{"compound": "zinc-blende SnC", "space_group": "F-43m, #216", "system": "+1.6% uniaxial strain along [110], other dimensions held", "method": "DFT (PBEsol)", "nearest-neighbor distance averaged over all atoms [angstrom]": 2.186, "minimum first-shell distance around C [angstrom]": 2.186, "longest C bond length in the first coordination shell [angstrom]": 2.196}
{"compound": "cadmium zinc oxide CdZn2O3", "space_group": "Imm2, #44", "system": "+1.5% biaxial strain in the (100) plane, other dimensions held", "method": "DFT (PBE)", "nearest-neighbor distance averaged over all atoms [angstrom]": 2.058, "minimum first-shell distance around Zn [angstrom]": 2.017, "longest Zn bond length in the first coordination shell [angstrom]": 2.037}
{"compound": "tungsten molybdenum sulfide WMoS4", "system": "atomically thin sheet, on the lattice of WMoSe4", "method": "DFT (PBEsol)", "nearest-neighbor distance averaged over all atoms [angstrom]": 2.420, "distance between the outermost atomic planes [angstrom]": 3.044, "mean S-site bond distance (CN = 3) [angstrom]": 2.424}
{"compound": "tin tungsten oxide SnWO5", "space_group": "I4mm, #107", "system": "on the lattice of TiWO5", "method": "DFT (PBE)", "nearest-neighbor distance averaged over all atoms [angstrom]": 1.829, "mean Sn-site bond distance (CN = 5) [angstrom]": 1.939}
{"compound": "lanthanum gallium nitride LaGa2N3", "space_group": "P-3m1, #164", "system": "on the lattice of LaIn2N3", "method": "DFT (PBEsol)", "nearest-neighbor distance averaged over all atoms [angstrom]": 2.391, "mean Ga-site bond distance (CN = 6) [angstrom]": 2.366}
{"compound": "zirconium titanium vanadium silicide ZrTiVSi3", "space_group": "Amm2, #38", "system": "+1.5% shear strain between [001] and [010]", "method": "DFT (r2SCAN)", "nearest-neighbor distance averaged over all atoms [angstrom]": 2.615, "minimum first-shell distance around Zr [angstrom]": 2.757, "longest Zr bond length in the first coordination shell [angstrom]": 2.901}
{"compound": "barium bismuth telluride Ba2Bi2Te5", "space_group": "P-3m1, #164", "system": "on the lattice of Pb2Bi2Te5", "method": "rVV10", "nearest-neighbor distance averaged over all atoms [angstrom]": 3.208, "mean Ba-site bond distance (CN = 3) [angstrom]": 3.276}
{"compound": "lead oxide PbO", "system": "atomically thin sheet, +1.5% uniaxial strain in its plane, at right angles to a shortest lattice vector", "method": "DFT (PBE)", "nearest-neighbor distance averaged over all atoms [angstrom]": 2.348, "distance between the outermost atomic planes [angstrom]": 2.384, "minimum first-shell distance around O [angstrom]": 2.348, "longest O bond length in the first coordination shell [angstrom]": 2.366, "resulting in-plane strain in the transverse direction [%]": -1.483}
{"compound": "α-ZrSi", "system": "+1.12% shear strain between [010] and [100]", "method": "DFT (PBEsol)", "nearest-neighbor distance averaged over all atoms [angstrom]": 2.579, "minimum first-shell distance around Zr [angstrom]": 2.704, "longest Zr bond length in the first coordination shell [angstrom]": 2.904}
{"compound": "hafnium telluride HfTe2", "space_group": "P-3m1, #164", "system": "+3.6% biaxial strain in the (0001) plane, other dimensions held", "method": "PBE+D3(BJ)", "nearest-neighbor distance averaged over all atoms [angstrom]": 2.899, "minimum first-shell distance around Hf [angstrom]": 2.899, "longest Hf bond length in the first coordination shell [angstrom]": 2.899}
{"compound": "MoVS3Te", "system": "sheet, -1.2% biaxial strain in its plane", "method": "DFT (PBEsol)", "nearest-neighbor distance averaged over all atoms [angstrom]": 2.394, "distance between the outermost atomic planes [angstrom]": 3.430, "minimum first-shell distance around Te [angstrom]": 2.665, "longest Te bond length in the first coordination shell [angstrom]": 2.696}
{"compound": "HfReS2Se2", "space_group": "P-6m2, #187", "system": "+2.4% biaxial strain in the (0001) plane, other dimensions held", "method": "PBE+D3(BJ)", "nearest-neighbor distance averaged over all atoms [angstrom]": 2.555, "minimum first-shell distance around Se [angstrom]": 2.656, "longest Se bond length in the first coordination shell [angstrom]": 2.656}
{"compound": "ZrSn2GeSi2N8", "space_group": "Pm, #6", "system": "-4.5% uniaxial strain along [001], other dimensions held", "method": "DFT (PBE)", "nearest-neighbor distance averaged over all atoms [angstrom]": 1.842, "minimum first-shell distance around Ge [angstrom]": 1.825, "longest Ge bond length in the first coordination shell [angstrom]": 1.884}
{"compound": "barium hafnium tantalum oxide Ba2HfTaO6", "space_group": "P4/mmm, #123", "system": "-3.6% uniaxial strain along [001], other dimensions held", "method": "DFT (PBE)", "nearest-neighbor distance averaged over all atoms [angstrom]": 2.210, "minimum first-shell distance around Ta [angstrom]": 1.975, "longest Ta bond length in the first coordination shell [angstrom]": 2.084}
{"compound": "TiGeC2", "space_group": "P3m1, #156", "system": "on the lattice of TiSiC2", "method": "DFT (PBEsol)", "nearest-neighbor distance averaged over all atoms [angstrom]": 1.946, "mean Ge-site bond distance (CN = 4) [angstrom]": 1.951}
{"compound": "Ga2AlPAs2", "space_group": "Imm2, #44", "system": "+1% biaxial strain in the (001) plane, other dimensions held", "method": "DFT (PBE)", "nearest-neighbor distance averaged over all atoms [angstrom]": 2.439, "minimum first-shell distance around P [angstrom]": 2.411, "longest P bond length in the first coordination shell [angstrom]": 2.420}
{"compound": "TiSn2SiO8", "space_group": "P-1", "system": "on the lattice of TiSn2GeO8", "method": "DFT (PBEsol)", "nearest-neighbor distance averaged over all atoms [angstrom]": 1.899, "mean Si-site bond distance (CN = 6) [angstrom]": 1.853}
{"compound": "cadmium mercury telluride Cd3HgTe4", "space_group": "P3m1, #156", "system": "+1% biaxial strain in the (0001) plane, other dimensions held", "method": "DFT (PBEsol)", "nearest-neighbor distance averaged over all atoms [angstrom]": 2.833, "minimum first-shell distance around Te [angstrom]": 2.831, "longest Te bond length in the first coordination shell [angstrom]": 2.842}
{"compound": "NiPS3", "space_group": "C2/m, #12", "system": "+6.75% shear strain between [100] and [010]", "method": "PBE+D3(BJ)", "nearest-neighbor distance averaged over all atoms [angstrom]": 2.103, "minimum first-shell distance around S [angstrom]": 2.025, "longest S bond length in the first coordination shell [angstrom]": 2.049}
{"compound": "SnGe5Si10", "space_group": "P1, #1", "system": "-3.6% uniaxial strain along [010], other dimensions held", "method": "DFT (PBEsol)", "nearest-neighbor distance averaged over all atoms [angstrom]": 2.347, "minimum first-shell distance around Sn [angstrom]": 2.489, "longest Sn bond length in the first coordination shell [angstrom]": 2.536}
{"compound": "WGeSi", "space_group": "Cm, #8", "system": "+1.6% uniaxial strain along [001], other dimensions held", "method": "DFT (PBEsol)", "nearest-neighbor distance averaged over all atoms [angstrom]": 2.632, "minimum first-shell distance around W [angstrom]": 2.606, "longest W bond length in the first coordination shell [angstrom]": 2.750}
{"compound": "rock-salt NbC", "system": "on the lattice of NbN", "method": "DFT (LDA)", "nearest-neighbor distance averaged over all atoms [angstrom]": 2.179, "mean C-site bond distance (CN = 6) [angstrom]": 2.179}
{"compound": "copper nickel oxide Cu2NiO4", "space_group": "Imma, #74", "system": "-1.5% biaxial strain in the (001) plane, other dimensions held", "method": "DFT (PBE)", "nearest-neighbor distance averaged over all atoms [angstrom]": 1.914, "minimum first-shell distance around O [angstrom]": 1.903, "longest O bond length in the first coordination shell [angstrom]": 1.959}
{"compound": "Co4HfZrSi4", "space_group": "Cmmm", "system": "+6.75% shear strain between [001] and [100]", "method": "DFT (PBEsol)", "nearest-neighbor distance averaged over all atoms [angstrom]": 2.328, "minimum first-shell distance around Hf [angstrom]": 2.861, "longest Hf bond length in the first coordination shell [angstrom]": 3.098}